Computed values

compound  symmetry  system  functional  remark  result
gas-phase oxidative addition MoHCp(CO)2 + Si2H6 → MoH(SiH3)2Cp(CO)2  -  -  ωB97X-D3(BJ)  -  entropy of activation at 298 K and 1 bar (singlet pathway, from separated reactants) -179.2 J/(mol K); ΔE$_{ZPE}$ (singlet TS minus separated reactants) 7.5 kJ/mol
clean molybdenum (110) surface  -  ordered monolayer of the carboxylic acid C12H22O2 (R-COOH → RCOO* + ½ H2, R = undec-10-enyl), 4.09 × 10¹⁴ molecules/cm², 2 per cell  rev-vdW-DF2  a carboxylate has bent over, and binds through its carbon too  N$_{gauche}$ in the tails 0 per cell; average number of bonds to the surface 6 per molecule; mean bonding distance between oxygen in the molecule and molybdenum in the surface 2.18 Å; mean bonding distance between carbon in the molecule and molybdenum in the surface 2.43 Å
polar Pca2₁ ZrO$_{2}$ with cation-site fractions of 6.25% La and 6.25% Nb  -  ε = 0% (biaxial), (001) film, Zr$_{28}$La$_{2}$Nb$_{2}$O$_{64}$ SQS supercell, uniform P reversal, oxygen moving across the cation planes via a Pbcm structure  DFT (LDA)  the same calculation in r2SCAN+rVV10 missed its lab check; real films switch at far lower fields  theoretical intrinsic coercivity from the steepest slope of the polarization-reversal path, forward 14.4 MV/cm; intrinsic coercive field from the maximum slope of the switching path, backward 14.3 MV/cm
uncovered MgO(100) substrate  -  recoil ejection of O from the surface, one trajectory, outermost O atom with 5 O-Mg bonds to the surface given 13.41 eV at 50° from the outward surface normal, random unshadowed azimuth, cell area 1.41 nm², T = 0 K  r2SCAN molecular dynamics  -  O rise (t = 55.8 fs) 3.56 Å; O rise (t = 67.3 fs) 4.02 Å
RhSi  Pnma, No. 62  niobium diffusion by exchange with a vacancy, at a Rh lattice site with a paired Rh vacancy, cell axes ordered b < a < c  DFT-r2SCAN  -  QTAIM charge of Nb in the ground-state configuration 1.12 e; magnetic moment of Nb in the lowest-energy state 0 μB; ground-state relaxation volume 2.3 Å3; shortest Nb-Si distance in the lowest-energy state 2.50 Å; shortest Nb-Rh distance in the lowest-energy state 2.68 Å
SiCl$_{4}$ at Si-terminated MoSi$_{2}$(112) (tetragonal polymorph) precovered by 1.8 C$_{6}$H$_{6}$ per nm²  -  1.65 nm² of surface per periodic cell  rev-vdW-DF2  this method missed its lab check on clean surfaces  E$_{ad}$ (negative = bound) -0.55 eV
parallel-plate capacitor of wurtzite-type Al$_{0.67}$Sc$_{0.33}$N(0001) with both W(110) plates grounded  -  8 cation planes thick, ordered alloy with zigzag chains of the rarer cation, bcc W strained to fit the film, abrupt single-domain model, with 1/3 N added for each outermost cation at its top interface, polarized away from the top interface  PBEsol on r2SCAN+rVV10 geometries  not checked against measurements  Δ(E$_{CBM}$ − E$_{F}$) at the top interface relative to the stoichiometric termination 0.21 eV
amorphous SiO2 with 2.1 OSiMe3 and 2.1 OH per nm²  -  surface C atom (bonded to 3 H, and to O of the adsorbate; level with the adsorbate-free surface's top heavy atom) beside reacted O3 (turned into CH3O3 (with CH3 from the slab, on Si)), coverage 0.69 per nm²  r2SCAN ΔSCF on r2SCAN+rVV10 geometries  its lab check passed, but had no case like this; one small patch, and a learned potential made the glass; the surface is metastable, as it has a lower form; other products may be lower  C 1s core-level binding energy (CLBE, from the surface's pre-adsorption vacuum level, aligned to one measured peak) 291.15 eV
the aqueous cleavage of the Si-O bond of Si(OH)3-OAl(OH)3⁻ (a cluster model of a silicate of Al) by acid hydrolysis with H3O⁺  -  3 further explicit waters, etchant at 1 mol/L, associative path  ωB97M-V/C-PCM//B3LYP-D4  this method missed its lab check; includes the metal's uptake of water; the metal may hold too few waters; forms with a further bridge, which can be much lower, were left out  Gibbs free energy change for forming the intermediate adduct from the separated reactants at 25 °C 27.7 kJ/mol; free energy of the second transition state (Si–O bond breaking and 2 hydrogen transfers) with respect to the isolated reactants at 25 °C 50.0 kJ/mol; product-complex free energy at 25 °C, referenced to the free reactants -12.3 kJ/mol
monoclinic HfO$_{2}$  P2$_{1}$/c, No. 14  hafnium-site magnesium adjacent to hafnium-site niobium (MgHf–NbHf), charge -2, spin 1/2, about C1 symmetry, nucleus: Hf with 7 O at 1.99 to 2.28 Å, 3.38 Å from the atom with the most spin  DD-PBE0 on HSE06 geometries  hardly checked against measurements for such a metal; the isotropic part lacks core polarization  Hf-177 isotropic HFCC 28.6 MHz; ¹⁷⁷Hf dipolar HFC A$_{dip}$ (A∥ = A$_{iso}$ + 2A_dip) 0.64 MHz
Si(100)-(2×1), with one H on each dimer atom  -  band of the bend of CH bonded to two C (the 5th highest in wavenumber of 7 such; 2 modes per cell) at the reacting site after the step Si-H* + CoCp2 → Si-C5H5* + CoH(C5H5), 1.2 nm² cell  DFT-PBEsol  not checked against measurements; the product may have lower forms; rough, from few k-points  IR intensity per cell summed over both in-plane directions 110 km/mol
TaSi2  P6222  Cr migration by the vacancy mechanism, on Ta's site, paired with a vacancy of Ta  DFT-r2SCAN  not checked against measurements; an upper bound; a lower path may be missing; activation energies built on it missed their lab check  migration energy along [010] 5.62 eV; upper-bound activation energy for migration in three dimensions 5.79 eV; maximum saddle-point energy of the dopant-moving jumps, with the lowest dopant–vacancy pair as zero 5.57 eV
amorphous In-Ga oxide (In:Ga = 1:1)  -  Ga atom (bonded to 4 O at 1.82 to 1.94 Å), defect-free, quenched sample 8  DFT-r2SCAN  such values missed their lab check; a learned potential made the glass  C_Q(⁷¹Ga) -15.0 MHz; η$_{Q}$ 0.76
gas-phase dissociative electron attachment e⁻ + SiCl$_{3}$(hmds) → SiCl$_{3}$⁻ + hmds  -  hmds: bis(trimethylsilyl)amido  r2SCAN-D4//ωB97X-D3(BJ)  not checked against measurements  thermodynamic energy threshold E$_{thr}$ at 0 K 1.72 eV
product complex of the gas-phase ligand exchange Cu(dmap)2 + Zn(C2H5)2 → Cu(C2H5)(dmap) + Zn(C2H5)(dmap)  -  doublet; dmap: 1-dimethylamino-2-propoxide  PBE0-D3(BJ)//ωB97X-D3(BJ)  not checked against measurements  relative enthalpy at 298 K (vs. separated reactants) -111.9 kJ/mol
amorphous InGaZnO$_{4}$ capped with amorphous SiO$_{2}$  -  O atom (bonded to 1 Ga at 1.92 Å, 2 Zn at 2.09 to 2.12 Å and 1 In at 2.17 Å; 2.8 Å from the defect's centre; 4.4 Å into the amorphous InGaZnO4 from the interface) at an O vacancy (charge 0; 2.2 Å into the amorphous InGaZnO4 from the interface) in a stack  HSE06 ΔSCF  atoms' shifts narrowly missed their lab check; one small model of the interface  O 1s binding energy shift relative to the average inside the defect-free amorphous InGaZnO$_{4}$ 0.30 eV